{"compound": "CoIr3Si4", "space_group": "Pm", "method": "MACE-MPA-0 (machine-learned potential)", "enthalpy of formation [eV per atom]": -0.7}
{"compound": "Cd2MgO6Zn3", "space_group": "P31m", "method": "DFT-LDA", "enthalpy of formation [eV per atom]": -1.6}
{"compound": "Cd2In2AlGaO8", "space_group": "C2/m", "method": "SevenNet-0 (machine-learned potential)", "enthalpy of formation [eV per atom]": -1.7}
{"compound": "Al2GaO6Sc", "space_group": "R3", "method": "r²SCAN+rVV10", "remark": "doubtful: it includes the strain energy of another functional's geometry", "enthalpy of formation [eV per atom]": -3.2}
{"compound": "BaO6SrTiZr", "space_group": "Pmmm", "method": "GGA-PBE", "enthalpy of formation [eV per atom]": -3.2}
{"compound": "As5Ga2In3", "space_group": "R3m", "method": "PET-OMat-S+D3(BJ) (machine-learned potential)", "enthalpy of formation [eV per atom]": -0.2}
{"compound": "Al2As3In3N2", "space_group": "Cm", "method": "GGA-PBE", "enthalpy of formation [eV per atom]": -0.2}
{"compound": "ScInAlGaO6", "space_group": "R3", "method": "GGA-PBEsol", "enthalpy of formation [eV per atom]": -2.6}